C<sub>16</sub>H<sub>10</sub>Cl<sub>4</sub>O<sub>6</sub>Zn [P-1], S<sub>O</sub> center, Wyckoff position 2i (0.17, 0.54, 0.57), chemical potentials set by the decomposition products / r²SCAN+rVV10 with HSE06 band edges (remark: Its formation energy is below zero at every Fermi level, so either the crystal takes up this defect in bulk, or a competing phase that would limit it isn't listed) / formation energy in the 0 charge state with the Fermi level at the valence band maximum: -0.20 eV
CrGa(10-11) [R-3m], terminated by 2 Ga over CrGa<sub>2</sub> and, on the other side, terminated by Cr over Cr<sub>2</sub>Ga / DFT (r2SCAN) / mean specific surface energy: 1.43 J/m2 / mean tensile surface stress averaged over in-plane directions: 1.6 N/m
Ta<sub>2</sub>NiS<sub>6</sub> [C2/m] / r²SCAN+rVV10 / DOS at the Fermi level (SOC included): 0.13 per eV per atom / cohesive energy with SOC: 5.30 eV per atom
HfZr<sub>3</sub>O<sub>8</sub>(112) [P-1], terminated by 2 O over 2 O and 2 O, from the bulk band edges / hybrid DFT (HSE06) / E<sub>vac</sub> − E<sub>CBM</sub>: 2.6 eV